r2SCAN with half a core hole gives an O atom (of a hydroxyl; neighbours Ga at 1.88 Å (which has 4 O), In at 2.15 Å (5 O); H at 0.966 Å; 0.97 Å from the defect) at interstitial H (charge +1; as a hydroxyl; nearest metals Ga at 2.4 Å, In at 2.6 Å, Zn at 3.2 Å, Zn at 3.4 Å and Ga at 3.8 Å) in low-density amorphous InGaZnO4 (5.24 g/cm³) (1 eV broadening, energy scale calibrated to ZnO's measured peak) (remark: not checked against measurements; a learned potential made the glass; the structure isn't a minimum in HSE06) an O K-edge absorption cross section at the 1st of 4 peaks of 1.10 Mb, an O K-edge XANES peak height (absolute cross section, 2nd of 4 peaks) of 1.21 Mb, an oxygen K-edge X-ray absorption cross section at peak 3 of 4 of 0.93 Mb and a σ_abs at the 4th of 4 O K-edge maxima of 0.67 Mb.